Simulation summary

| Crystal | Symmetry | Theory | ΔHf [eV/atom] |
|---|---|---|---|
| Cs2Zn3As3 | P-62m | PBE | -0.29 |
| Cr4Ag2O13 | No. 1 | r2SCAN+U | -1.37 |